{"formula": "TiN", "sg": "Fm-3m", "case": "P trapped at a vacancy of Ti, P next to 3 N", "xc": "DFT-r2SCAN", "lowest of the three local vibrational mode energies of P (host atoms fixed) [meV]": 43, "P LVM energy (middle of 3 modes, fixed host) [meV]": 48, "highest of the three localised-mode energies of phosphorus (frozen host) [meV]": 48}
{"formula": "zirconium disilicide (ZrSi2)", "sg": "Cmcm, orthorhombic", "case": "interstitial P atom, most stable site, P takes a site of Si and pushes that atom out, P next to 3 Si and 4 Zr, host Si displaced off the lattice sites", "xc": "DFT-r2SCAN", "lowest of the three local vibrational mode energies of P (host atoms fixed) [meV]": 29, "P LVM energy (middle of 3 modes, fixed host) [meV]": 30, "highest of the three localised-mode energies of phosphorus (frozen host) [meV]": 41}